L12 Rh3Sc(111) slab by r2SCAN → surface energy γ 2.0 J/m²